Calculated properties

Compound, System, Method, Remark, log10 k_des(200 °C) in s⁻¹, log10 k_des(300 °C) in s⁻¹, log10 k_des(400 °C) in s⁻¹
CH3Cl adsorbed on Si-terminated tetragonal MoSi2(112), -, detailed balance with unit sticking on r²SCAN+rVV10//rev-vdW-DF2, the same calculation in rev-vdW-DF2 missed its lab check on binding energies, 10.7, 11.2, 11.6
Cu(iPr-amd) adsorbed on Cu(111), "iPr-amd: N,N'-diisopropylacetamidinate", detailed balance with unit sticking on r²SCAN+rVV10//rev-vdW-DF2, the same calculation in rev-vdW-DF2 missed its lab check on binding energies, -17.8, -11.3, -6.8
"cyclo[CH2CH2CH2CH2CH2](ads) on RuAl(100), Al-terminated", -, detailed balance with unit sticking on rev-vdW-DF2, this method missed its lab check on binding energies, 11.6, 12.2, 12.6
BHBr2* on Mo(321), -, detailed balance with unit sticking on optB88-vdW//rev-vdW-DF2, the same calculation in rev-vdW-DF2 missed its lab check on binding energies, -12.1, -7.1, -3.6
AlHI2(ads) on Al3Sc(111) with Al/Sc termination, -, detailed balance with unit sticking on RPBE//rev-vdW-DF2, "the same calculation in rev-vdW-DF2 missed its lab check on binding energies; some starts fell apart, so it may be short-lived", 4.4, 6.5, 8.0
WI3 adsorbed on Si-terminated t-WSi2(112), -, detailed balance with unit sticking on r²SCAN+rVV10//rev-vdW-DF2, the same calculation in rev-vdW-DF2 missed its lab check on binding energies, -45.5, -34.3, -26.5
"IrF6 adsorbate on IrSi(011) with Si termination, indexed with axes b < a < c", -, detailed balance with unit sticking on r²SCAN+rVV10//rev-vdW-DF2, the same calculation in rev-vdW-DF2 missed its lab check on binding energies, -35.3, -26.4, -20.2
O2* on W(110), -, detailed balance with unit sticking on r²SCAN+rVV10//rev-vdW-DF2, "the same calculation in rev-vdW-DF2 missed its lab check on binding energies; some starts fell apart, so it may be short-lived", 1.3, 3.8, 5.5